Simulation summary

We ran ωB97M-V/SMD//B3LYP-D4 with no outer waters on the complex formation step NH₂OH + [Cr(H₂O)₆]³⁺ ⇌ [Cr(NH₂OH)(H₂O)₅]³⁺ + H₂O in aqueous medium (ligand, in any protonation state: hydroxylamine) (remark: this method missed its lab check; the method's mean absolute error on like measurements is 8.1 log units) and found that its lg K for complex formation at 25 °C is 6.8 and its Δ_rG⦵(25 °C) is -38.9 kJ mol⁻¹. We ran DFT-PBEsol on the sulfur impurity at the asymmetric Σ9 CSL boundary on (111)/(1̄1̄5), tilted about [11̄0], in fcc Cu (Γ = 1/1.00 atoms/nm²) (remark: the same calculation in r2SCAN missed its lab check) and found that its solute binding energy at the most stable site relative to a substitutional site in bulk Cu, negative if bound is -0.59 eV.